DFT results

Within DD-RSH-CAM, BaCdOSe [P63mc] (using the BaCdOS cell parameters) is found to have a theoretical band gap of 3.4 eV.
Within HSE06, In2Al5P3Sb4 [R3m] is found to have a theoretical band gap of 0.5 eV.
MgAu2GeS4 [I-4] was studied in HSE06, where its theoretical band gap equals 1.3 eV.
Within HSE03, LuAu4In [Cmmm] is found to have a theoretical band gap of 0.0 eV.
BeSnGe2P4 [I-4] was studied in MS0, where its theoretical band gap equals 0.0 eV.
Within HSE06, SiTe2 [I-42d] (+1.6% uniaxial strain along [001]) is found to have a theoretical band gap of 1.8 eV.
Within vdW-DF-cx, YAuAg [Cmcm] is found to have a theoretical band gap of 0.0 eV.
Within WC, AuIn [Pm-3m] is found to have a theoretical band gap of 0.0 eV. Experiment gives AuIn (phase not stated) a band gap of 0 eV (a metal, no gap).
Cs2AgAuTiS4 [C222] (at 2 GPa) was studied in HISS+SOC, where its theoretical band gap equals 2.3 eV.
GaVO4 [I-4] was studied in TASK, where its theoretical band gap equals 4.2 eV.
CrRh2 [P63/mmc] (+2% biaxial strain in the (11-20) plane, other dimensions held) was studied in LDA, where its theoretical band gap equals 0.0 eV.
zinc-blende CdS [F-43m] (uniaxially strained by -1.5% along [111]) was studied in GW (G0W0 from HSE06), where its theoretical band gap equals 2.5 eV. When unstrained CdS (zincblende, F-43m) is measured, the band gap is 2.53 eV.
Fe4HfSi3 [P4/mmm] (ε_biax = -3% in the (001) plane) was studied in SCAN, where its theoretical band gap equals 0.0 eV.
Within HSE06, LiNi [R-3m] is found to have a theoretical band gap of 0.0 eV.
SnGe3 [P-4m2] was studied in OFR2, where its theoretical band gap equals 0.0 eV.
Within HSEsol, Mg3ZnO4 [C2/m] ((100) plane strained biaxially by +1.5%, remaining dimensions unchanged) is found to have a theoretical band gap of 4.8 eV.
SrCaS2O8 [R-3] was studied in HSE06, where its theoretical band gap equals 8.1 eV.
HfNb3CN3 [P3m1] was studied in HSE06, where its theoretical band gap equals 0.0 eV.
Mg2ZnHgS4 [P-42m] was studied in HSE06, where its theoretical band gap equals 2.8 eV.
Ga3AlBAs5 [R3m] (using the Ga3AlBP5 cell parameters) was studied in rev-vdW-DF2, where its theoretical band gap equals 0.3 eV.
Ba2YAg5S6 [C2/m] was studied in optB88-vdW, where its theoretical band gap equals 1.2 eV.
Within HSE06+D3(BJ), In4TeSe2S [Pm] is found to have a theoretical band gap of 1.1 eV.
LiMn2GaO4 [I-42m] was studied in HSE06 (remark: not the ground state), where its theoretical band gap equals 1.7 eV.
Within HSE06+D3(BJ), SO3 [P21/c] is found to have a theoretical band gap of 7.8 eV.